Calculations on the reaction Si2H6(g) + H* → SiH3* + SiH4(g) (exchange with a surface group; the molecule's Si atom gives one of its own H atoms to the leaving group, and takes the surface's) at a surface Si atom at a step's edge on H-covered Si(001)-2×1 with unrebonded SB steps (4.73 nm² cell) with HSE06-D3(BJ)//r2SCAN+rVV10 (remark: not checked against measurements) yield a reactant adsorption energy (negative if bound) of -0.43 eV, an energy of the separated products relative to the separated reactants of -0.26 eV, a reaction energy ΔE, separated reactants → adsorbed products (before desorption) of -0.55 eV and an E_des of the gaseous product of 0.29 eV.
Calculations on the gas-phase dissociation SiF3(SH) → SiF3 + SH with r2SCAN-D4//ωB97X-D3(BJ) (remark: not checked against measurements) yield a bond strength (BDE, 0 K) of 3.97 eV.
Calculations on the gas-phase dissociative electron attachment e⁻ + SiMe3(OH) → SiMe3 + OH⁻ with B2GP-PLYP-D3(BJ)//ωB97X-D3(BJ) (remark: not checked against measurements) yield a thermochemical threshold E_th(0 K) of 3.81 eV.
With ωB97M-V/SMD//B3LYP-D4, we obtain for the second intermediate in the aqueous cleavage of the Si-O bond of Si(OH)3-OB(OH)2 (a cluster model of borosilicate glass) by water (3 further explicit waters, in pure water, associative path; at this point: adduct) a WBI of the Si–O bond to the leaving group of 0.52, a net atomic charge of the silicon centre from intrinsic atomic orbitals of 1.88 e and an IAO charge on the leaving O of -0.87 e.
With r2SCAN-D4//ωB97X-D3(BJ), we obtain for the gas-phase dissociative ionization e⁻ + GaH(OMe) → GaH⁺ + OCH3 + 2 e⁻ (remark: not checked against measurements) a thermochemical threshold E_th(0 K) of 10.75 eV.
Calculations on the reaction In-O + H2O → In-OH + H-O of one molecule with one In-O bond in amorphous InGaZnO4 (at one 2.09 Å bond picked as typical, with the attacked In bonded to 5 O, and the leaving O to 1 Ga, 1 Zn and 1 In at angles of 102° and 137° to the bond) with transition-state theory on r2SCAN+rVV10 (remark: not checked against measurements; a learned potential made the glass; other bonds change too; may be several orders of magnitude too high; the search is unsure in glasses with a metal; rough, as the saddle's unstable mode wasn't resolved; the attacked bond doesn't fully break; no tunnelling or back reaction) yield a log10 of the reaction rate per bond in s⁻¹ at 25 °C, in equilibrium with the gas at 1 bar of -15.3.
Calculations on the reaction [C4H9S]* + MoCl5 → Cl* + [C4H9S]MoCl4 at a full inhibitor layer of butanethiol (bound by BuSH + OH* → C4H9S* + H2O; 5.7 per nm²) on Co native oxide surface model: wurtzite CoO(0001), 5.7 OH/nm², all bridging (in-plane cell area 1.40 nm²) with rev-vdW-DF2//r2SCAN+rVV10 (remark: not checked against measurements; other bonds change too; the separated products may be too high; this method nearly closes the oxide's gap) yield a reaction energy between isolated reactants and isolated products of -0.17 eV.
With RPBE//rev-vdW-DF2, we obtain for the reaction CH3O* → CH3* + O* on Si-terminated PtSi(011) (axes b < a < c) (remark: not checked against measurements; the surface itself rearranges) a ΔE_rxn (species adsorbed separately) of -0.51 eV.
With rev-vdW-DF2, we obtain for cyclo[CH₂CH₂CH₂CHCHCH]* on Mo(321) (remark: this method missed its lab check) a formation energy referenced to gas-phase CH₄ and H₂ of 3.35 eV.
Calculations on N on S's site beside N on S's site in the same plane in free-standing monolayer 2H-MoS2 with rev-vdW-DF2 (remark: such values missed their lab check) yield a (1+/0) charge transition level above the VBM of -0.24 eV, a (1+/0) charge transition level below the CBM of 1.96 eV, a Fermi-level position of the +1/0 charge-state transition, with the vacuum level as zero of -6.40 eV, a (0/1-) charge transition level above the VBM of 1.02 eV, a (0/1-) charge transition level below the CBM of 0.71 eV and a Fermi-level position of the 0/-1 charge-state transition, with the vacuum level as zero of -5.14 eV.
With r2SCAN on r2SCAN+rVV10 geometries, we obtain for a vacancy of O at the 180° domain wall on (100) in polar orthorhombic (Pca21) HfO2 (with the tetragonal pattern reversed and the polar layers in register, charge +1, defect at (0.25, 0.75, 0.25) of the non-polar parent's cell, 3-fold O site, one defect per 51 Å² of wall) (remark: not checked against measurements; the wall slides freely from some places; uncorrected for its images' field, which can attract the wall) a defect binding energy at the domain wall, where positive values favour binding of 0.596 eV.
Calculations on F-43m 3C-SiC with Ga impurities filling 6.25% of the Si sites (N_Ga = 3.0×10²¹ cm⁻³) (periodically repeated neutral dopants, lattice constants fixed at the undoped r2SCAN values, no SOC) with HSE06 on r2SCAN geometries (remark: not checked against measurements) yield a distance of E_F below the VB edge (undoped host, equal number of holes, jellium countercharge) of 0.294 eV.
With CCSD(T)//ωB97X-D3(BJ), we obtain for the CF₃⁺ + Br + 2e⁻ channel in electron ionization of gaseous CF₃Br a thermochemical threshold E_th(0 K) of 11.99 eV.
With r2SCAN+rVV10, we obtain for HfO₂:Al,P (6.25 and 6.25 cat%, respectively) in the monoclinic P21/c phase (zero external stress, random alloy modelled by one Hf₂₈Al₂P₂O₆₄ SQS) a ρ of 9.323 g/cm^3 and an effective frequency of the polar phonons of 349 cm⁻¹.
With rev-vdW-DF2, we obtain for Al(CH₃)₂/Al₃Ta(110) (Al-terminated) a net QTAIM charge on the adsorbate of 0.02 e, a Δφ on adsorption at 1.4 nm² per adsorbate of 0.11 eV and a wavenumber of the stiffest harmonic adsorbate mode of 2990 cm⁻¹.
With transition-state theory on ωB97M-V//r2SCAN+rVV10, we obtain for the reaction O-H* + Ta(NtBu)(NMe2)3 → O-Ta(NHtBu)(NMe2)3* (Ta(NtBu)(NMe2)3 = (tert-butylimido)tris(dimethylamido)tantalum) at a full inhibitor layer of (dimethylamino)trimethylsilane (bound by SiMe3(NMe2) + H* → SiC3H9* + C2H7N; 0.7 per nm²) on methylated amorphous SiO2 (a model of SiOCH), with 2.8 Si-CH3 and 1.4 OH per nm² (1.45 nm² cell, gas at 10 Pa) (remark: not checked against measurements; one patch of a glass that a learned potential made; the slab may have a lower form; with estimated vibrations) a lg(k/s⁻¹) for the reaction starting from the adsorbed state, 250 °C of 2.9.
Calculations on a Ga atom (bonded to 4 O at 1.85 to 1.88 Å) in amorphous indium-gallium oxide (1:5 In:Ga) (melt-quench model no. 2, without defects) with r2SCAN with semicore states (remark: such values missed their lab check; a learned potential made the glass) yield a quadrupole interaction constant C_Q of the ⁷¹Ga nucleus of 13.8 MHz.
Calculations on the gas-phase reaction MoO2Br2 + Si(NH2)4 → MoO(OSi(NH2)3)(NH2)Br2 (second reactant: a molecular model of an amino group; surface modeled: silicon nitride) with ωB97M-V//ωB97X-D3(BJ) (ωB97X-V for some structures) (remark: not checked against measurements; the new group bends back onto the metal, which a surface may not allow) yield a ΔH_rxn at 298 K of -67.4 kJ/mol, a Gibbs free energy of reaction at 100 °C and 1 bar of -2.6 kJ/mol, a Gibbs free energy of reaction at 200 °C and 1 bar of 15.5 kJ/mol, a Gibbs free energy of reaction at 300 °C and 1 bar of 33.5 kJ/mol and a Gibbs free energy of reaction at 400 °C and 1 bar of 51.4 kJ/mol.
With DFT (r2SCAN), we obtain for a Zn atom (bonded to 4 O; 3.78 Å from the defect) at an O vacancy holding one H (charge +1; as H on metal; the missing O was bonded to 3 In and 1 Zn; nearest metals Zn at 1.7 Å, In at 2.2 Å, In at 2.5 Å, In at 2.6 Å and In at 3.4 Å) in amorphous phase of In-Ga-Zn-O with 3:1:2 cation stoichiometry (remark: such values missed their lab check; a learned potential made the glass; includes a lasting rearrangement of the glass) an electric quadrupole interaction constant C_Q(⁶⁷Zn) of 29.9 MHz and a η_Q of 0.25.
Calculations on H2 adsorbed on (0001) surface of cobalt with all fcc hollow sites occupied by hydrogen atoms (in-plane cell area 0.84 nm²) with r2SCAN+rVV10 yield a change in the cell's dipole moment on adsorption (positive if its positive end points outward) of 0.00 e Å, a work-function shift on adsorption of 0.00 eV, a vibrational zero-point term in the adsorption energy of 0.02 eV and a harmonic entropy change of adsorption, ΔS_ads(250 °C, 1 bar) of -44 J/(mol K).
Calculations on one H2 molecule in non-crystalline Al₂SiO₅ (at one cell's limiting aperture, a ring window of 5 Al, 1 Si and 6 O atoms, centered 1.75 Å from the closest atom of the undeformed glass, nearest contact H–O 1.90 Å) with transition-state theory on r2SCAN+rVV10 (remark: not checked against measurements; a learned potential made the glass; uncertain by an order of magnitude or more; a real film may be far more permeable) yield a log10 of that cell's dilute-gas permeability in mol/(m s Pa) at 25 °C of -37.2, a log10 of that cell's dilute-gas permeability in mol/(m s Pa) at 200 °C of -28.3, a log10 of that cell's dilute-gas permeability in mol/(m s Pa) at 400 °C of -23.8 and a log10 of that cell's dilute-gas permeability in mol/(m s Pa) at 900 °C of -19.2.
Calculations on the gas-phase reaction V(NtBu)(OMe)3 → V(NtBu)(OMe)2 + OMe with ωB97M(2)//PBE0-D3(BJ) (remark: not checked against measurements) yield a bond dissociation energy at 298 K (as an enthalpy) of 377.4 kJ/mol.
Calculations on an In atom (neighbours O at 2.05, 2.06, 2.15, 2.20 and 2.33 Å; nearest metal Ga at 3.17 Å; 5.07 Å from the defect) at an O vacancy (charge +1; the missing O was bonded to 2 Ga and 1 Zn; nearest metals Ga at 1.8 Å, Ga at 1.9 Å, Zn at 2.7 Å, Ga at 3.5 Å and Zn at 3.6 Å) in amorphous In-Ga-Zn oxide (In:Ga:Zn = 1:3:2) with DFT (r2SCAN) (remark: a learned potential made the glass; this form is never the stable one in HSE06) yield an atomic s spin population ρ_s in the PAW sphere of 0.002 electrons, a p-orbital spin population in the atom's PAW sphere of 0.003 electrons and a n_d↑ − n_d↓ in the atom's PAW sphere of 0.001 electrons.
With HSE06 on r2SCAN+rVV10 geometries, we obtain for vacancy-compensated Mg-substituted B1-Al₀.₇₅Sc₀.₂₅N (dopant cation fraction 12.5%, 4.17% of N sites empty) (zero external stress, random alloy modelled by one Al₃₀Sc₁₂Mg₆N₄₆ SQS) (remark: this method missed its lab check) a calculated electronic band gap (counting any defect levels) of 1.86 eV.